## CH3NH2* dissociation to CH2NH2* + H* on the RuAl(110) surface exposing both Al and Ru
r2SCAN+rVV10//rev-vdW-DF2 results
remark: not checked against measurements; the slab's lower magnetic state isn't used
ΔE_r (each adsorbed species calculated separately): -0.27 eV

## [Sn(H2PO4)2(OH)2(H2O)2] in water, octahedral, singlet, ligand bound by 2 phosphoryl O, protonated at phosphoryl O ×4; ligand, in any protonation state: phosphate
ωB97M-V/SMD//B3LYP-D4 with no outer waters results
Sn IAO atomic charge: 1.99 e
⟨q_IAO(H2PO4)⟩ per ligand: -0.67 e
mean IAO charge of the aqua ligands: 0.17 e
average net charge per OH⁻ ligand from IAO population analysis: -0.50 e
highest IAO charge on any H atom: 0.452 e